Computed values

[PBE0-D3(BJ)] the gas-phase reaction Bi(OEt)3 → Bi(OH)(OEt)2 + C2H4 (remark: not checked against measurements): enthalpy of activation at 298 K (one step) = 245.6 kJ mol⁻¹, activation entropy ΔS‡ at T = 298 K and p = 1 bar for a single step = 5 J/(mol K)
[r2SCAN-D4//PBE0-D3(BJ)] gas-phase reaction Hf(OEt)4 → Hf(OH)(OEt)3 + C2H4 (remark: not checked against measurements): enthalpy of activation at 298 K (one step) = 256.5 kJ mol⁻¹
[ωB97M(2)//PBE0-D3(BJ)] gas-phase reaction SiH2(NEt2)2 + NH3 → SiH2(NH2)(NEt2) + HNEt2 (remark: not checked against measurements; the barrier from the reactants' complex may be much higher): one-step activation enthalpy at 298 K relative to the separated reactants = 115.2 kJ mol⁻¹
[r2SCAN-D4//ωB97X-D3(BJ)] gas-phase protolysis Ir(EtCp)(cod) + HI → Ir(cod)I + EtCpH, EtCpH: 1-ethylcyclopentadiene, cod: 1,5-cyclooctadiene (remark: the same calculation in ωB97M-V missed its lab check on activation energies; the saddle lies below the separated products): Δ‡H at 298 K (singlet PES, referenced to separated reactants) = 43.0 kJ mol⁻¹